Calculated properties

* C₁₄H₁₃N₃ [P1̄]: r2SCAN+rVV10 ΔH_f -0.01 eV/atom
* RbIO₂Cl₂ [Cmcm]: r2SCAN+rVV10 shifted to the HSE06 gap static index of refraction (electronic only) 1.82, ion-clamped dielectric constant 3.32, refractive index at a wavelength of 589 nm 1.88, optical anisotropy Δn in the long-wavelength limit 0.432, refractive-index anisotropy at 589 nm 0.511, Abbe number 19
* Nb₄ZnC₂As [P6̄m2]: DFT (r2SCAN) V_zz at the As nucleus -3.74 ×10²¹ V/m², η_Q(As) 0.00, As quadrupolar coupling magnitude 28.1 MHz, maximum arsenic nuclear quadrupole resonance (NQR) frequency 14.1 MHz
* Ca₃WN₄ [Pnma]: hybrid DFT (HSE06) calculated band gap E_g 3.48 eV
* Sc3Zr2N4 [R-3m]: DFT (r2SCAN) second-order elastic constant C11 380 GPa, second-order elastic constant C12 93.3 GPa, second-order elastic constant C13 72.6 GPa, second-order elastic constant C33 306 GPa, second-order elastic constant C44 49.2 GPa, second-order elastic constant C14 -12.3 GPa
* Fe(SeO3)2 [P21/c]: r2SCAN+U bulk modulus divided by modulus of rigidity 1.43, speed of longitudinal sound waves 3.75 km/s, transverse sound velocity 2.26 km/s, Debye velocity 2.50 km/s, Debye temperature θ_D 303 K, minimum phonon thermal conductivity 0.76 W m-1 K-1
* NaAg(CO₃)₂ [R3̄]: DFT (r2SCAN) V/N 11.3 Å³ per atom
* YScFe₄ [F4̄3m]: DFT (r2SCAN) Y local moment -0.52 Bohr magnetons, Sc local moment -0.80 Bohr magnetons, Fe local moment 2.54 Bohr magnetons